Simulation summary

Calculations on the initial uptake of methoxo(methyl)bis(methylcyclopentadienyl)hafnium after the inhibitor aniline (100 Pa; a layer with a one-molecule gap in each cell wherever it stays) on clean copper (111) versus OH-terminated amorphous SiO2 (4.1 OH/nm²) (under 10 Pa of precursor) with transition-state theory on r2SCAN+rVV10 (no better than guessing on published processes) (remark: this method missed its lab check on sticking probabilities; first steps on ideal surfaces, not a film's selectivity; one patch of a glass that a learned potential made; the limits are for a further step that takes 1 s or no time; the reference surface relaxed to a lower form; the slab has a lower form; this approach missed its lab check on selectivity; uptake on Cu(111) is rough) yield a lower bound on the base-10 logarithm of the uptake rate on Cu(111) relative to SiO2 at 150 °C of -36.2, a lower bound on the base-10 logarithm of the uptake rate on Cu(111) relative to SiO2 at 250 °C of -32.2, a lower bound on the base-10 logarithm of the uptake rate on Cu(111) relative to SiO2 at 350 °C of -4.3, an upper limit of log10 of the uptake rate on Cu(111) over that on SiO2 at 150 °C of -23.8, an upper limit of log10 of the uptake rate on Cu(111) over that on SiO2 at 250 °C of -19.9 and an upper limit of log10 of the uptake rate on Cu(111) over that on SiO2 at 350 °C of 0.0.